Calculated properties

[HSE06 hybrid DFT] Al,Sc-codoped polar orthorhombic (Pca2_1) Hf0.5Zr0.5O2 with Al on 3.12% and Sc on 3.12% of the cation sites and compensating vacancies on 1.56% of the O sites, zero stress, one Hf15Zr15AlScO63 special quasirandom structure (SQS) (remark: not checked against measurements): unit-cell edge length a = 5.257 Å, lattice constant b = 5.042 Å, cell length c = 5.078 Å